Computed values

Within r²SCAN+U, potassium permanganate (KMnO4) [Pnma] (without spin polarization) is found to have a formation energy per atom of -1.4 eV atom⁻¹. Experiment gives KMnO4 (Pnma) a formation enthalpy of -837.2 kJ/mol (298.15 K).